Calculated properties

Within r2SCAN+rVV10, Al₂Hg₂Sr in I4/mmm, No. 139 is found to have a DOS within ~0.2 eV of EF of 0.333 states/eV per atom.

Cu₂Ga₂ScZr in P-6m2, No. 187 (fixed YZrCu₂Ga₂ cell) was studied in DFT-HSE06, where its DOS within ~0.2 eV of EF equals 0.564 states/eV per atom.

CuRu₂ in I4/mmm, No. 139 (fixed Ru₂Pt cell) was studied in WC, where its DOS within ~0.2 eV of EF equals 0.927 states/eV per atom and its average Fermi velocity equals 4.722 10⁵ m/s.

Within DFT-r2SCAN, Al₂Zr in P6/mmm, No. 191 is found to have a DOS within ~0.2 eV of EF of 0.359 states/eV per atom.